[r²SCAN] Ga3Mn2 (P-3m1): average volume per atom = 16.0 Å³/atom
[r²SCAN] Y2CaGe4O12 (Cmme), (021) slab: ionization potential (IP) = 6.43 eV
[r²SCAN+U] MnLiCs2O4 (Cmc21) (remark: without scattering by spins): r2SCAN+U phonon thermal conductivity in the a direction at room temperature from Boltzmann transport theory = 1.45 W m⁻¹ K⁻¹, r2SCAN+U phonon thermal conductivity in the b direction at room temperature from the Boltzmann transport equation = 0.71 W m⁻¹ K⁻¹, lattice thermal conductivity along the c axis at room temperature (BTE, r2SCAN+U) = 1.00 W m⁻¹ K⁻¹, maximum directional κL at room temperature from the r2SCAN+U phonon Boltzmann transport equation = 1.45 W m⁻¹ K⁻¹, average κL at room temperature without isotope scattering (r2SCAN+U, phonon BTE) = 1.06 W m⁻¹ K⁻¹
[r²SCAN+rVV10] FeMnP2 (Pmc21): volumetric mass density = 6.11 g cm⁻³, decomposition energy ΔEd (compound minus competing phases) = 4 meV per atom, cohesive energy Ec = 4.41 eV per atom, D(EF) = 0.32 per eV per atom